compound & space group & system & method & remark & surface energy [J/m²] \\
\hline
Sr3CaIrO6 & #167 & (21-31) facet & DFT-r2SCAN & may be polar & 1.24 \\
CuSiON & #26 & (110) facet & DFT-r2SCAN & - & 1.75 \\
La2ZnMnO6 & #148 & (11-23) facet & DFT-r2SCAN & - & 1.40 \\
TlBa5I4 & #87 & (110) facet & DFT-r2SCAN & - & 0.22 \\
V6C2N & #162 & (2-1-12) facet & DFT-r2SCAN & - & 3.07 \\
Nb4ZnSi & P4/mcc & (112) surface & DFT-r2SCAN & - & 2.33 \\
alumotantite (aluminium tantalate) & - & (111) facet & DFT-r2SCAN & - & 1.48 \\
La3ZnSi3 & #44 & (001) facet & DFT-r2SCAN & - & 0.64 \\